{"compound": "amorphous In-Ga oxide (In:Ga = 2:1)", "system": "In atom (bonded to 6 O; 3.49 Å from the defect) at an O vacancy holding two H (charge 0; as two H on metals; the missing O was bonded to 4 In; nearest metals In at 2.1 Å, In at 2.2 Å, In at 2.6 Å, In at 2.6 Å and In at 3.5 Å)", "method": "DFT (r2SCAN)", "remark": "such values missed their lab check, which had only other elements; a learned potential made the glass", "¹¹⁵In C_Q [MHz]": -86, "EFG asymmetry parameter η": 0.34}